PBEsol run on MgZnO2 [P3m1], (11-20) surface, 4.9 Å film finished: surface energy σ = 1.3 J/m2
optB88-vdW run on MgO6Zn5 [P31m, #157] finished: mixing energy relative to ZnO and MgO in the P63mc structure = -11.93 meV atom⁻¹
PBEsol run on NbO4Y [P2/c, #13], neutral yttrium on the niobium site, 24-atom supercell, referenced to the pure elements (remark: doubtful: it includes the strain energy of another functional's geometry) finished: defect formation enthalpy ΔHf = 3.3 eV
LDA run on Y2InGaAl2N6 [P1] finished: calculated largest eigenvalue gap in the neighborhood of the Fermi level = 2.263 eV, calculated energy separation between the highest filled and lowest empty states = 2.263 eV
PET-OMAD-S (machine-learned potential) run on MoN3TaW [P3m1, #156], neutral molybdenum on the tungsten site, 24-atom supercell, referenced to the pure elements finished: defect formation enthalpy ΔHf = -0.4 eV
LDA run on O4TaY [P2/c, #13] finished: shortest interatomic contact = 1.855 Å
PBE run on IrO4Ti(100) surface [I-4m2, #119], 3.9 Å thick film finished: surface energy σ = 0.5 J/m2
MACE-MPA-0 (machine-learned potential) run on SiC3 [P-4m2] finished: polycrystalline shear modulus in the Voigt-Reuss-Hill approximation = 158.8 GPa, Young's modulus E in the Hill approximation = 381.5 GPa, Poisson's ratio (Voigt–Reuss–Hill average) = 0.202, isotropic aggregate VP = 11.40 km s⁻¹, polycrystalline shear wave velocity = 6.972 km s⁻¹, θD from elastic constants = 1139 K
B3LYP run on ordered Si0.375Ge0.625 [P-43m, #215] (remark: doubtful: it includes the strain energy of another functional's geometry) finished: alloy formation energy referenced to the Fd-3m phases of silicon and germanium = 24.46 meV atom⁻¹
LDA run on PtS4Sn [C2/m, #12], 2D slab, N = 2 layers finished: hole effective mass (harmonic mean over directions) = 0.431 mₑ
PBE run on O4TiV(100) surface [I-4m2, #119], 3.8 Å thick film finished: work function φ = 4.8 eV
LDA run on chalcopyrite AgAlTe2, germanium at the aluminum position, 1 of 10 replaced (remark: doubtful) finished: substitution energy = 1.7 eV